Calculated properties

HSE06 hybrid DFT run on ZnGa2O4 (P4122) finished: calculated band gap = 3.68 eV